First-principles data

Crystal; Space group; Method; Result
C2N3S3; P21/c, No. 14; r²SCAN+rVV10 shifted to the HSE06 gap; "nb(589 nm) 0.09; refractive index at 589 nm in a direction 28° from the a axis 2.23; index of refraction at 589 nm for light polarized 14° from the c-axis 2.85"
CrK3Sc3Te8; R-3m, No. 166; r²SCAN+rVV10; "magnitude of e²qQ/h at the Sc site 3.99 MHz; position of the highest-frequency peak in the scandium NQR spectrum 0.780 MHz; zz component of the Cr electric-field-gradient tensor in its principal axis system -1.16 ×10²¹ V/m²; electric field gradient asymmetry η at the chromium nucleus 0.05; magnitude of e²qQ/h at the Cr site 4.22 MHz; position of the highest-frequency peak in the chromium NQR spectrum 2.11 MHz"
Sc3ZrPd4; R-3m; DFT-r2SCAN; "mean Sc Bader volume 11.0 Å^3; mean Zr Bader volume 14.1 Å^3; mean Pd Bader volume 24.5 Å^3"
BaF6Ga; R-3m, No. 166; DFT-r2SCAN; "Drude plasma frequency 0.84 eV; root-mean-square Fermi velocity 0.85 ×10⁵ m/s; product of resistivity and mean free path 75.3 ×10⁻¹⁶ Ω m²; minimum plasma energy ħω_p 0.34 eV; maximum plasma frequency 1.00 eV; ρ × λ (best axis) 54.5 ×10⁻¹⁶ Ω m²"
Au2La2Si3; Cmcm, No. 63; DFT-r2SCAN; "La 5d orbital occupancy per atom 2.3; normalized first moment of the occupied La 5d projected density of states about EF -2.88 eV; La 4f orbital occupancy per atom 0.2; normalized first moment of the occupied La 4f projected density of states about EF -2.30 eV; Au 5d orbital occupancy per atom 9.5; normalized first moment of the occupied Au 5d projected density of states about EF -5.35 eV"
As4Ca2MgNi3; P-4m2, No. 115; DFT-r2SCAN; "real part ε1 of the complex permittivity for 633 nm light 0.45; imaginary relative permittivity (2nk) at 633 nm 4.6"
Ag2Se4Tl2U; C2/m, No. 12; r²SCAN+rVV10; formation energy per atom -0.76 eV atom⁻¹
Rb3AmP2S8; P21; r²SCAN+rVV10; "mean Rb Bader volume 27.6 Å^3; mean Am Bader volume 20.0 Å^3; mean P Bader volume 9.8 Å^3; mean S Bader volume 30.9 Å^3"
ScTi2O5; Cc; r²SCAN+U; "zz component of the Sc electric-field-gradient tensor in its principal axis system -2.60 ×10²¹ V/m²; electric field gradient asymmetry η at the scandium nucleus 0.45; magnitude of e²qQ/h at the Sc site 13.8 MHz; position of the highest-frequency peak in the scandium NQR spectrum 2.90 MHz"
CuRbS4W; P21/m, No. 11; r²SCAN+rVV10 shifted to the HSE06 gap; "calculated offset of the absorption onset above the band gap 0.43 eV; direct optical absorption onset E_onset at 10 μm⁻¹ 2.84 eV; direct absorption coefficient at 589 nm 0.00 per μm; η_max of an ideal 0.5 μm thick solar cell (direct transitions only) 9.1 %"
YCuGa5; P4/mmm; DFT-r2SCAN; "L* value 86; a* value -2; yellowness (b*) -1; colour coordinate C* (CIELAB) 2"
Ag5Ca6Cu; Cmmm, No. 65; DFT-r2SCAN; "rigidity modulus 16.1 GPa; elastic modulus 42.6 GPa; Poisson's ratio ν 0.32; crystal density 4.75 g/cm^3; inverse volume compressibility 40.3 GPa; universal anisotropy index (5G_V/GR + KV/KR − 6) 0.17"
ordered Sr0.5Ca0.5Ge2; F-43m, No. 216; DFT-r2SCAN; "average Bader charge of Sr 1.34 e; average Bader charge of Ca 1.36 e; average Bader charge of Ge -0.68 e"
F4HKOTe; P21, No. 4; DFT-r2SCAN; "mean K Bader volume 20.0 Å^3; mean H Bader volume 1.7 Å^3; mean Te Bader volume 16.0 Å^3; mean O Bader volume 16.9 Å^3; mean F Bader volume 16.6 Å^3"
ordered Mg0.75Zn0.25O; Cmmm, No. 65; DFT-HSE06; calculated Eg 5.29 eV
Bi2CdInRb; I-4m2, No. 119; r²SCAN+rVV10; average volume per atom 34.3 Å3/atom